a shorted capacitor of wurtzite Al0.67Sc0.33N (0001) between W(110) electrodes, 10 cation planes thick, ordered alloy with zigzag chains of the rarer cation, bcc W strained to fit the film, abrupt single-domain model by LDA on r2SCAN+rVV10 geometries (remark: not checked against measurements) => electric field in the film perpendicular to the interfaces (positive in the polarisation direction) 2.0 MV/cm
short-circuited Rh(111)/ZrO2(001)/Rh(111) capacitor with a polar Pca2_1 film, single-domain slab with 8 cation planes, fcc rhodium strained to fit it, atomically abrupt interfaces, polarization measured from the cubic fluorite structure by TASK on r2SCAN+rVV10 geometries (remark: not checked against measurements) => electric field in the film perpendicular to the interfaces (positive in the polarisation direction) 4.2 MV/cm